Computed values

Within r²SCAN, VMo6(10-11) (R-3m) (film thickness 11.2 Å) is found to have a mean distance to the closest neighbouring atom of 2.581 Å, a film thickness measured between the outermost atomic centers of 10.20 Å and a min. internuclear distance of 2.438 Å.
The (100) surface of matlockite-type BaFCl (P4/nmm) (10.9 Å film) was studied in r²SCAN, where its mean distance to the closest neighbouring atom equals 2.770 Å, its film thickness measured between the outermost atomic centers equals 8.863 Å and its min. internuclear distance equals 2.513 Å.
Within HSE06, Cs4ZnAs2(11-20) (R-3m) (film thickness 15.4 Å) is found to have a mean distance to the closest neighbouring atom of 3.051 Å, a film thickness measured between the outermost atomic centers of 12.90 Å and a min. internuclear distance of 2.310 Å.
Au7Ag2(10-10) (P-31m) (film thickness 8.6 Å) was studied in r²SCAN, where its mean distance to the closest neighbouring atom equals 2.814 Å, its film thickness measured between the outermost atomic centers equals 7.215 Å and its min. internuclear distance equals 2.788 Å.
Within r²SCAN, MgZn2Al2(100) (I4/mmm) (film thickness 9.7 Å) is found to have a mean distance to the closest neighbouring atom of 2.563 Å, a film thickness measured between the outermost atomic centers of 7.731 Å and a min. internuclear distance of 2.372 Å.
Within r²SCAN, Zr2AuAg(100) (I4/mmm) (film thickness 10.6 Å) is found to have a mean distance to the closest neighbouring atom of 2.927 Å, a film thickness measured between the outermost atomic centers of 8.524 Å and a min. internuclear distance of 2.879 Å.
A sheet of SnGeBi4Te8 (P2/m) (1 layer) was studied in r²SCAN+rVV10, where its mean distance to the closest neighbouring atom equals 3.039 Å, its separation of the outermost nuclei along the surface normal equals 11.14 Å, its a-axis length equals 4.359 Å and its b-axis lattice constant equals 7.566 Å.
Ba2AuN2(010) (C2/c) (film thickness 8.5 Å) was studied in r²SCAN, where its mean distance to the closest neighbouring atom equals 2.180 Å, its film thickness measured between the outermost atomic centers equals 7.267 Å and its min. internuclear distance equals 1.210 Å.
Within r²SCAN, VMoN(100) (P4/nmm) (film thickness 7.2 Å) (remark: doubtful) is found to have a mean distance to the closest neighbouring atom of 1.987 Å, a film thickness measured between the outermost atomic centers of 5.758 Å and a min. internuclear distance of 1.871 Å.
Within PBEsol, Cr3Fe(0001) (R-3m) (film thickness 5.6 Å) (remark: doubtful) is found to have a mean distance to the closest neighbouring atom of 2.325 Å, a film thickness measured between the outermost atomic centers of 4.628 Å and a min. internuclear distance of 2.292 Å.
Within r²SCAN, the (11-20) surface of ZrNbAlC (P-3m1) (8.0 Å film) is found to have a mean distance to the closest neighbouring atom of 2.299 Å, a film thickness measured between the outermost atomic centers of 6.593 Å and a min. internuclear distance of 2.085 Å.
TaNiSi(10-11) (R-3m) (film thickness 6.6 Å) was studied in r²SCAN, where its mean distance to the closest neighbouring atom equals 2.368 Å, its film thickness measured between the outermost atomic centers equals 5.492 Å and its min. internuclear distance equals 2.309 Å.
The (11-20) surface of CaAgF3 (R3c) (11.9 Å film) was studied in HSE06, where its mean distance to the closest neighbouring atom equals 2.242 Å, its film thickness measured between the outermost atomic centers equals 10.61 Å and its min. internuclear distance equals 2.179 Å.
Within r²SCAN, TiRhAs(10-10) (P-62m) (film thickness 16.7 Å) is found to have a mean distance to the closest neighbouring atom of 2.500 Å, a film thickness measured between the outermost atomic centers of 15.39 Å and a min. internuclear distance of 2.401 Å.
Within r²SCAN, the (110) surface of Pt3Cu (P4/mmm) (7.7 Å film) is found to have a mean distance to the closest neighbouring atom of 2.638 Å, a film thickness measured between the outermost atomic centers of 5.728 Å and a min. internuclear distance of 2.604 Å.
A (10-11)-cut slab of Ba2Sr7 (~10 Å thick ({811} of the parent cubic lattice), outermost Sr replaced by Eu) was studied in PBEsol, where its mean distance to the closest neighbouring atom equals 3.974 Å, its separation of the outermost nuclei along the surface normal equals 9.450 Å and its nearest-neighbour distance from a substitution site to the rest of the slab equals 3.787 Å.
Within r²SCAN, Sr2PdAl(11-20) (R3m) (film thickness 4.4 Å) is found to have a mean distance to the closest neighbouring atom of 2.723 Å, a film thickness measured between the outermost atomic centers of 2.743 Å and a min. internuclear distance of 2.413 Å.
Within r²SCAN, the (101) surface of Y3Ru2Ni (P4/mmm) (9.6 Å film) is found to have a mean distance to the closest neighbouring atom of 2.716 Å, a film thickness measured between the outermost atomic centers of 8.386 Å and a min. internuclear distance of 2.613 Å.
Pb2SeO4F2(001) (C2/c) (film thickness 8.3 Å) was studied in HSE06, where its mean distance to the closest neighbouring atom equals 1.950 Å, its film thickness measured between the outermost atomic centers equals 6.693 Å and its min. internuclear distance equals 1.633 Å.
AgAl(001) (Pmmn) (film thickness 14.2 Å) was studied in r²SCAN, where its mean distance to the closest neighbouring atom equals 2.697 Å, its film thickness measured between the outermost atomic centers equals 13.05 Å and its min. internuclear distance equals 2.641 Å.
An ultrathin sheet of ZrTeS4 (P2/m) (number of layers: 2) was studied in HSE06+D3, where its mean distance to the closest neighbouring atom equals 2.574 Å, its separation of the outermost nuclei along the surface normal equals 8.962 Å and its average layer spacing d_avg equals 6.037 Å.
Hf2TaC2N(11-20) (P3m1) (film thickness 9.6 Å) was studied in r²SCAN, where its mean distance to the closest neighbouring atom equals 2.161 Å, its film thickness measured between the outermost atomic centers equals 8.063 Å and its min. internuclear distance equals 2.054 Å.
Within HSE06, the (010) surface of CsKC2 (Pnma) (11.7 Å film) is found to have a mean distance to the closest neighbouring atom of 2.143 Å, a film thickness measured between the outermost atomic centers of 9.008 Å and a min. internuclear distance of 1.257 Å.
The (110) surface of α-NaVO3 (C2/c) (13.8 Å film) was studied in HSE06, where its mean distance to the closest neighbouring atom equals 1.796 Å, its film thickness measured between the outermost atomic centers equals 13.48 Å and its min. internuclear distance equals 1.607 Å.
Within HSE06, CaMg2PBi(11-20) (P3m1) (film thickness 6.7 Å) is found to have a mean distance to the closest neighbouring atom of 2.710 Å, a film thickness measured between the outermost atomic centers of 5.299 Å and a min. internuclear distance of 2.528 Å.
The (110) surface of LiGaO2 (I-42d) (6.3 Å film) was studied in HSE06, where its mean distance to the closest neighbouring atom equals 1.806 Å, its film thickness measured between the outermost atomic centers equals 4.891 Å and its min. internuclear distance equals 1.724 Å.
AuInSn2(11-20) (R3m) (film thickness 4.3 Å) was studied in r²SCAN, where its mean distance to the closest neighbouring atom equals 2.754 Å, its film thickness measured between the outermost atomic centers equals 3.299 Å and its min. internuclear distance equals 2.715 Å.
Within HSE06, BaHfSe3(001) (Cmcm) (film thickness 7.8 Å) is found to have a mean distance to the closest neighbouring atom of 2.713 Å, a film thickness measured between the outermost atomic centers of 6.012 Å and a min. internuclear distance of 2.541 Å.
Within r²SCAN, ZrPd2In(110) (Fm-3m) (film thickness 4.6 Å) is found to have a mean distance to the closest neighbouring atom of 2.687 Å, a film thickness measured between the outermost atomic centers of 2.603 Å and a min. internuclear distance of 2.624 Å.
Mg2PdAl(0001) (P63/mmc) (film thickness 8.6 Å) was studied in r²SCAN, where its mean distance to the closest neighbouring atom equals 2.676 Å, its film thickness measured between the outermost atomic centers equals 7.011 Å and its min. internuclear distance equals 2.533 Å.
Au2Ag7Ga2(010) (C2/m) (film thickness 8.0 Å) was studied in PBEsol, where its mean distance to the closest neighbouring atom equals 2.604 Å, its film thickness measured between the outermost atomic centers equals 7.153 Å and its min. internuclear distance equals 2.523 Å.
HfVGe(001) (P4/nmm) (film thickness 14.4 Å) was studied in r²SCAN, where its mean distance to the closest neighbouring atom equals 2.622 Å, its film thickness measured between the outermost atomic centers equals 11.95 Å and its min. internuclear distance equals 2.583 Å.